formula  symmetry  method  ΔE_f [eV/atom]
LiBaN  P2_13, no. 198  r²SCAN+rVV10  -0.59
Cu3Pa7O19  C2, no. 5  r²SCAN+U  -3.39
Fe3WO6  P1  r²SCAN+U  -1.77
Sc4Tc3Ni  Im-3m, no. 229  r2SCAN  -0.15